Simulation summary

[DD-PBE0 on HSE06 geometries] w-aluminum nitride, W_Al defect, charge +2, spin 1/2, about Cs symmetry, nucleus: Al with 4 N at 1.85 to 1.99 Å, 3.05 Å from the atom with the most spin, mean of 2 alike: e²qQ/h of ²⁷Al = 12.1 MHz, site spin magnetisation (Voronoi-cell integration) = 0.004 electrons
[r2SCAN on HSE06 geometries] sapphire (alumina), (F_O–Mg_Al) defect complex, charge +1, spin 1/2, about C1 symmetry, nucleus: Al with 6 O at 1.82 to 2.08 Å, 2.08 Å from the atom with the most spin (remark: HSE06, which gave the structure, may spread the hole too far): e²qQ/h of ²⁷Al = 3.46 MHz, site spin magnetisation (Voronoi-cell integration) = -0.004 electrons